First-principles data

Calculations on HfTaN in P3m1 (at the lattice parameters of HfZrN) with MS2 yield a calculated band gap E_g of 0.00 eV.
With DFT-PBEsol, we obtain for Nb2ZnC in P63/mmc ((10-10) biaxial strain, ε_∥ = +2%, ε_⊥ = 0) an electronic density of states near the Fermi level (within about 0.2 eV) of 0.402 states/eV per atom, an energy difference ΔE with respect to the unstrained lattice of 13.60 meV atom⁻¹ and an average in-plane stress (tensile positive) of 7.194 GPa.
With DFT-HSE06, we obtain for CrB-type NiB an electronic density of states near the Fermi level (within about 0.2 eV) of 0.181 states/eV per atom and an average v_F of 7.557 10⁵ m/s.
Calculations on KCuC2 in P4/mmm with DFT-HSE06 yield an electron effective mass of 0.57 m₀.
Calculations on MgScTa in P3m1 with PET-MAD-S 1.6 (machine-learned potential) yield a Hill shear modulus of 19.66 GPa, a Young's modulus E in the Hill approximation of 54.05 GPa, an elastic modulus C11 of 134.3 GPa, an elastic modulus C12 of 62.59 GPa, an elastic modulus C13 of 25.56 GPa and an elastic modulus C33 of 153.1 GPa.
With DFT-HSE06, we obtain for Sr4Ir4AlSnSi2 in I4mm a formation energy per atom of -0.71 eV per atom.
With DFT-r2SCAN, we obtain for La2Ga2O2Se3S in Pmc21 a mean atomic volume of 20.0 Å^3/atom.
Calculations on Fr2Tl3InCl6 in Amm2 with DFT-r2SCAN yield an electron effective mass of 0.61 m₀.
With DFT-PBEsol, we obtain for CrB-type VB (remark: without LO-TO splitting) an ω_max(Γ) of 801 cm⁻¹.
With DFT-HSE06, we obtain for epsilon-Ti2N in P42/mnm (+0.75% uniaxial deformation along [110]) a lowest q = 0 optical phonon frequency ν_opt (minus sign if imaginary) of 70.79 cm⁻¹.
With DFT-PBEsol, we obtain for HfZrO4 in P21/m a bulk modulus B_0 of 171 GPa.
Calculations on Ga2AlNP2 in I-4m2 with DFT-r2SCAN (remark: without LO-TO splitting) yield an ω_max(Γ) of 528 cm⁻¹.